Computed values

DFT (r2SCAN) run on quadruple perovskite SmCu3Mn4O12 finished: enthalpy of formation = -1.92 eV/atom
DFT (r2SCAN) run on tetragonal Na2ZnSnSe4 (100) (I-4, no. 82) finished: surface energy = 0.33 J/m2
DFT (r2SCAN) run on orthorhombic KGe2N3 (Cmc21, no. 36) finished: enthalpy of formation = -0.27 eV/atom
derived from HSE06, and from the study of doping limits (r2SCAN, against HSE06's band edges) run on orthorhombic SnGeO4 (Cmmm, no. 65) finished: separation of the n-type and p-type Fermi-level pinning energies = 3.91 eV
r2SCAN+rVV10 run on orthorhombic Ca3Ni3Zn (Cmcm, no. 63) finished: G-modulus = 29 GPa, E = 76 GPa
the RPA on formation and cohesion (on r2SCAN's orbitals) run on rock-salt ScAs (Fm-3m, no. 225) finished: cohesive energy in the random-phase approximation = 4.85 eV/atom; vs measured: cohesive energy 945 kJ/mol (heats of formation)
DFT (r2SCAN) run on KYP2O7 (P21/m) finished: G-modulus = 30 GPa, E = 79 GPa
r2SCAN+rVV10, against HSE06's band edges run on As2Te2S (R-3m), interstitial Mg (remark: relaxed again to a volume 8% larger than its try's) finished: donor depth below Ec = 0.43 eV, depth of the defect's deepest level from the nearer band edge = 0.43 eV
DFT (r2SCAN) run on rhombohedral ReSbO6 (01-12) (R-3, no. 148), on: anion finished: ΔE_H* (anion site) = -0.72 eV
DFT (r2SCAN) run on Mo2Ir2PtB5 (Imm2) finished: mean atomic volume = 10.7 Å3/atom
DFT (r2SCAN) run on orthorhombic Ti3Se (Cmcm, no. 63), Cl interstitial (Cl(i)) finished: binding energy (BE) of one additional Cl atom = 0.15 eV, effective volume of one added chlorine atom = 15.2 Å³, change in total magnetization of the cell upon insertion of one Cl atom = 0.00 μB
r2SCAN+rVV10 run on monoclinic MgBe2Se3 (Cc, no. 9) finished: enthalpy of formation = -1.07 eV/atom
DFT (r2SCAN) run on HfZr3C2 (P-3m1) finished: mean atomic volume = 17.1 Å3/atom
RPBE run on TlSb (C2/m), (100) surface finished: vacuum work function = 3.15 eV
DFT (r2SCAN) run on HfNb3C4 (C2/m), (31-1) surface finished: vacuum work function = 3.46 eV
r2SCAN+rVV10 run on Zn8Te7Se (F-43m) finished: G-modulus = 26 GPa, E = 66 GPa
r2SCAN+U run on monoclinic Cu8MnAl15O32 (C2/m, no. 12) finished: bulk modulus K = 203 GPa
the Hubbard-I limit (on PBEsol, with multiplets scaled as the lanthanides' are) run on monoclinic NpNbO4 (C2/c, no. 15) finished: valence of the f ion in the Hubbard-I limit = 3, VB → f electron transfer energy in the Hubbard-I limit = 6.6 eV
DFT (r2SCAN) run on tetragonal Cu4Zn (I4/m, no. 87) finished: mean atomic volume = 11.8 Å3/atom
G0W0 from r2SCAN (with r2SCAN's spin-orbit coupling added) run on orthorhombic OsSi2 (Cmce, no. 64) finished: calculated direct QP gap minus fundamental QP gap (G_0W_0, SOC included) = 0.15 eV
DFT (r2SCAN) run on rhombohedral Y6RuO12 (0001) (R-3, no. 148) finished: surface energy = 0.84 J/m2
DFT (r2SCAN) run on cubic Co10GaB3 (Fm-3m, no. 225), C interstitial (C(i)) finished: change in total magnetization of the cell upon insertion of one C atom = -1.33 μB
hybrid DFT (HSE06) run on orthorhombic C2N2 (Pbca, no. 61) finished: calculated minimum direct band gap = 5.91 eV
r2SCAN+rVV10 run on rhombohedral Y3ZrN4 (01-18) (R-3m, no. 166) finished: vacuum work function = 1.95 eV